First-principles data

1. bare cubic zinc-blende ZnS(110), etch step CCl4(g) → CCl3 (near the surface, with no covalent bond to it) + Cl (on 1 Zn), where the CCl3 is held as a cation (CCl4 breaking its C-Cl bond), cell area 1.22 nm²: rev-vdW-DF2//r²SCAN+rVV10 (remark: not checked against measurements; the saddle may be that of another motion) activation barrier relative to the adsorbed state 0.92 eV, relative energy of the transition state, with the separated reactants as zero 0.50 eV, reverse activation barrier, E_a,rev 0.05 eV, highest overall barrier between any state and a later state on the energy profile 0.92 eV